[DFT-PBEsol] NiCo2RuSi8 [P4/mmm, No. 123], copper-on-cobalt substitution, 1 in 4: ΔE_sub = 1.53 eV
[DFT (LDA)] Al4CuTi [I4/mmm, No. 139], nickel-on-copper substitution, 1 in 4 (remark: doubtful: it includes the strain energy of another functional's geometry): ΔE_sub = -0.48 eV
[DFT-PBEsol] rock-salt AlAs [Fm-3m, No. 225], silicon-on-arsenic substitution, 1 in 27 (remark: doubtful): ΔE_sub = 1.19 eV
[SevenNet-0 (machine-learned potential)] cubic BaSnO3 [Pm-3m], Sr substituting for Ba, 1 in 7: ΔE_sub = 0.07 eV
[r²SCAN+D3(BJ)-ATM] orthorhombic Ti2La2O7 [Cmc21, No. 36], vanadium-on-titanium substitution (site 2 of 2), 1 in 8 (remark: doubtful: it includes the strain energy of another functional's geometry): ΔE_sub = 2.12 eV
[SCAN] TiSi [Cmmm, No. 65], bismuth-on-silicon substitution, 1 in 16 (remark: doubtful: it includes the strain energy of another functional's geometry): ΔE_sub = 1.74 eV
[SevenNet-0+D3(BJ) (machine-learned potential)] Hf4SSe6Te [Pm, No. 6], bromine-on-selenium substitution (site 4 of 6), 1 in 12: ΔE_sub = -0.32 eV
[TPSS] SnGeO4 [Pmn21], Sb substituting for Sn, 1 in 4 (remark: doubtful: it includes the strain energy of another functional's geometry): ΔE_sub = 1.36 eV
[DFT-PBE] SnGe13Si2 [P3m1], Bi substituting for Ge (site 8 of 13), 1 in 39 (remark: doubtful): ΔE_sub = 1.20 eV
[DFT-r2SCAN] MgCdZn4O6 [P1], Mn substituting for Zn (site 4 of 4), 1 in 8: ΔE_sub = -0.51 eV
[DFT-PBEsol] Al3Ru2 [I4/mmm, No. 139], germanium-on-aluminum substitution (next to 9 Al and 5 Ru), 1 in 15: ΔE_sub = 0.33 eV
[DFT-PBE] Ru2LaP2 [I4/mmm, No. 139], antimony-on-phosphorus substitution, 1 in 10 (remark: doubtful: it includes the strain energy of another functional's geometry): ΔE_sub = 1.73 eV
[DFT-PBE] ZnCdSe2 [R3m, No. 160], indium-on-cadmium substitution, 1 in 7: ΔE_sub = 0.85 eV
[PET-OMAD-S (machine-learned potential)] Pt2Ni6GeSi3 [Pm], Al substituting for Si (site 1 of 3), 1 in 6: ΔE_sub = -0.39 eV
[DFT-r2SCAN] Ta6GeSi [Pm-3, No. 200], aluminum-on-silicon substitution, 1 in 4: ΔE_sub = 0.45 eV
[DFT-PBE] ScIn3O6 [R3], Ga substituting for In (site 1 of 3), 1 in 9: ΔE_sub = -0.39 eV
[SevenNet-0 (machine-learned potential)] Ba2YRuO6 [Fm-3m], Hf substituting for Y, 1 in 4: ΔE_sub = -1.22 eV
[PET-OMAD-S (machine-learned potential)] Al2PAs [R3m, No. 160], sulfur-on-phosphorus substitution, 1 in 7: ΔE_sub = -0.55 eV
[PET-OMAD-S (machine-learned potential)] OsCuO3 [R-3c, No. 167], gold-on-copper substitution, 1 in 8: ΔE_sub = 2.56 eV
[PET-OMat-S (machine-learned potential)] PdCoSi [P-62m, No. 189], germanium-on-silicon substitution (next to 6 Co and 3 Pd), 1 in 9: ΔE_sub = 0.88 eV
[DFT-r2SCAN] Ta3TiC3 [R3m, No. 160], scandium-on-tantalum substitution (site 1 of 3), 1 in 12: ΔE_sub = -0.36 eV
[AM05] rock-salt ZnO [Fm-3m], F substituting for O, 1 in 16 (remark: doubtful: it includes the strain energy of another functional's geometry): ΔE_sub = 0.53 eV
[r²SCAN+D3(BJ)] BeBr2 [P3121, No. 152], gold-on-beryllium substitution, 1 in 9 (remark: doubtful: it includes the strain energy of another functional's geometry): ΔE_sub = 3.64 eV
[vdW-DF-cx] Ta4CN [P-3m1, No. 164], sulfur-on-carbon substitution, 1 in 4 (remark: doubtful: it includes the strain energy of another functional's geometry): ΔE_sub = 1.95 eV
[r²SCAN+D3(BJ)] HgKAs [P63/mmc, No. 194], indium-on-mercury substitution, 1 in 8: ΔE_sub = 0.26 eV
[rev-vdW-DF2] Sn2Si3Ge5 [Cm, No. 8], gallium-on-tin substitution (site 1 of 2), 1 in 6 (remark: doubtful: it includes the strain energy of another functional's geometry): ΔE_sub = -0.33 eV
[SCAN] vaesite (NiS2), platinum-on-nickel substitution, 1 in 8 (remark: doubtful: it includes the strain energy of another functional's geometry): ΔE_sub = -1.68 eV
[r²SCAN+rVV10] SrAg4PbO4 [C2], Cl substituting for O (3-fold site), 1 in 12 (remark: doubtful: it includes the strain energy of another functional's geometry): ΔE_sub = 1.51 eV
[PET-OMAD-S+D3(BJ) (machine-learned potential)] Cd3ZnSe4 [P-43m], Ag substituting for Zn, 1 in 4: ΔE_sub = 1.70 eV
[DFT-PBE] LiF [Fm-3m], Se substituting for F, 1 in 16 (remark: doubtful: it includes the strain energy of another functional's geometry): ΔE_sub = 7.83 eV
[PET-OMat-S (machine-learned potential)] K3Au3Sb2 [R-3m], Cd substituting for Au, 1 in 12: ΔE_sub = 0.48 eV
[PET-OMat-S (machine-learned potential)] AlInN2 [P3m1, No. 156], gallium-on-aluminum substitution, 1 in 9: ΔE_sub = 1.69 eV